compound & symmetry & case & functional & remark & result \\
\hline
VNbCN & R3m & - & RPBE & - & DOS within ~0.4 eV of E_F 0.469 states/eV per atom \\
TaSi3C4 & No. 156 & - & GFN1-xTB (tight binding) & - & DOS within ~0.4 eV of E_F 0.316 states/eV per atom \\
anti-ThCr2Si2-type La2BiO2 & - & carbon on the oxygen site, 10% C doping & PBEsol & doubtful & DOS within ~0.4 eV of E_F 0.326 states/eV per atom \\
Zn2CdSb2P4 & No. 111 & copper on the cadmium site, 1 out of 4 & PBE & - & DOS within ~0.4 eV of E_F 0.245 states/eV per atom \\
TiVS2Se2 & No. 156 & - & LDA & - & DOS within ~0.4 eV of E_F 0.590 states/eV per atom; DOS spin polarization near E_F -3.04 %; maximum local spin moment 0.492 Bohr magnetons \\
Hf8N5 & No. 115 & phosphorus on the nitrogen site (site 3 of 4), 1 out of 10 & r2SCAN & - & DOS within ~0.4 eV of E_F 0.434 states/eV per atom \\
Y3Sc2InP6 & P3m1 & neutral Y vacancy (site 3 of 3), 48-atom cell & PBEsol & - & DOS within ~0.4 eV of E_F 0.296 states/eV per atom \\
Ag3Sb & No. 59 & (010) biaxial strain, ε_∥ = +2% & PBE & - & DOS within ~0.4 eV of E_F 0.246 states/eV per atom \\